First-principles data

ordered CdSe<sub>0.5</sub>S<sub>0.5</sub> (space group P-4m2, #115), N-for-Se substitution (site 2 of 2), substitution level 1/6 by PW91 (remark: doubtful) -> net spin moment of the cell 0.487 μB, largest spin moment on one atom 0.110 μB
δ-molybdenum mononitride (space group P6<sub>3</sub>mc, #186), S-for-N substitution (site 2 of 2), with 4.17% sulfur by GGA-PBEsol -> density of states within about 0.4 eV of the Fermi level 0.407 states/eV per atom
Al<sub>7</sub>CuCa<sub>2</sub> (space group P4mm, #99), neutral Ca monovacancy (next to 12 Al and 4 Cu), pure-element reservoirs, 40-atom supercell by GGA-PBEsol -> formation energy 3.1 eV
magnesium orthogermanate (space group P-3m1, #164), neutral Li at an interstitial site, pure-element reservoirs, 28-atom supercell by r²SCAN (remark: doubtful: it includes the strain energy of another functional's geometry) -> formation energy 0.2 eV
HfCoNiSi2 (space group C2/m) by WC -> volume 13 Å³/atom
Li6AgZn (space group R-3m) by r²SCAN -> density of states within about 0.2 eV of the Fermi level 0.410 states/eV per atom
NiO (space group P42/mmc), (101) surface, 4.9 Å film by RPBE -> surface energy 0.8 J/m2
GaAlSb2 (space group P-4m2), Bi substituting for Sb, 1 in 16 by revPBE (remark: doubtful: it includes the strain energy of another functional's geometry) -> substitution energy 0.5 eV
Al<sub>2</sub>GaLa<sub>2</sub>As (space group Imm2, #44), (010) surface plane, 6.5-Å-thick slab by r²SCAN (remark: doubtful: it includes the strain energy of another functional's geometry) -> surface energy 1.0 J/m2
TiAsTe (space group Immm), (100) surface, 3.5 Å film by GGA-PBEsol -> mean distance to the nearest neighbour 2.529 Å, distance between the film's outermost nuclei 2.769 Å, shortest distance between two atoms 2.465 Å
zircon-type yttrium orthoarsenate (space group I4<sub>1</sub>/amd, #141), (110) surface plane, 5.0-Å-thick slab by GGA-PBEsol -> ionization potential 7.6 eV
MoTi<sub>3</sub>N<sub>2</sub> (space group C2, #5) by r²SCAN -> volume 12 Å³/atom